According to scalar-relativistic r2SCAN, an isolated system of one neutral magnesium atom and one neutral germanium atom (lowest electronic state found, classical scattering by the repulsive part of the potential, Mg striking Ge at rest, by laboratory energy) (remark: not checked against measurements) has a −(1/N)(dE/dx)_n at E = 133 eV of 151 eV Å², a −(1/N)(dE/dx)_n at E = 400 eV of 265 eV Å², a −(1/N)(dE/dx)_n at E = 1335 eV of 433 eV Å² and a −(1/N)(dE/dx)_n at E = 4004 eV of 593 eV Å².
According to scalar-relativistic r2SCAN, an isolated system of one neutral lithium atom and one neutral lutetium atom (lowest electronic state found, classical scattering by the repulsive part of the potential, Lu striking Li at rest, by laboratory energy) (remark: not checked against measurements) has a −(1/N)(dE/dx)_n at E = 2621 eV of 409 eV Å², a −(1/N)(dE/dx)_n at E = 7863 eV of 642 eV Å², a −(1/N)(dE/dx)_n at E = 26211 eV of 965 eV Å² and a −(1/N)(dE/dx)_n at E = 78634 eV of 1230 eV Å².
At the scalar-relativistic r2SCAN level, an isolated system of one neutral lithium atom and one neutral tungsten atom (lowest electronic state found, classical scattering by the repulsive part of the potential, W striking Li at rest, by laboratory energy) (remark: not checked against measurements) shows a −(1/N)(dE/dx)_n at E = 2749 eV of 406 eV Å², a −(1/N)(dE/dx)_n at E = 8247 eV of 657 eV Å², a −(1/N)(dE/dx)_n at E = 27490 eV of 994 eV Å² and a −(1/N)(dE/dx)_n at E = 82470 eV of 1260 eV Å².
At the scalar-relativistic r2SCAN level, an isolated system of one neutral helium atom and one neutral molybdenum atom (lowest electronic state found, classical scattering by the repulsive part of the potential, Mo striking He at rest, by laboratory energy) (remark: not checked against measurements) shows a −(1/N)(dE/dx)_n at E = 2497 eV of 310 eV Å², a −(1/N)(dE/dx)_n at E = 7492 eV of 468 eV Å², a −(1/N)(dE/dx)_n at E = 24972 eV of 624 eV Å² and a −(1/N)(dE/dx)_n at E = 74916 eV of 648 eV Å².